Calculated properties

formula  symmetry  system  functional  remark  result
trigonal ordered Hg0.25Zn0.75S  P3m1  (0001) biaxial strain, ε = -1.5%  DFT (LDA)  -  electron effective mass 0.11 m_0
orthorhombic NaLi2VO4  Pmn21  -  PBE+U  -  V/N 12.2 A^3/atom
hexagonal Au2B3  P63/mmc  -  DFT-PBE  doubtful  N(E) within ~0.2 eV of EF 0.305 states/eV per atom
trigonal Rb4CoAuC4  P-3m1  -  optB88-vdW  -  net spin moment 0.03 Bohr magnetons per atom